Calculated properties

Q: What does r²SCAN+rVV10 give for a surface Y atom (bonded to 6 O, and to O of the adsorbate; 1.5 Å below the adsorbate-free surface's top heavy atom) beside reacted acetic acid (split into C2H3O2 (on Y) and H (on O)) on hydroxylated cubic bixbyite Y2O3(111) (3.1 bridging OH/nm²) (at a coverage of 0.52/nm²) (remark: other products may be lower)?
A: The minimum bond distance r_min(Y–O) is 2.22 Å, the d_max(Y–O) is 2.94 Å and the Y(surface)-O(adsorbate) bond distance is 2.62 Å.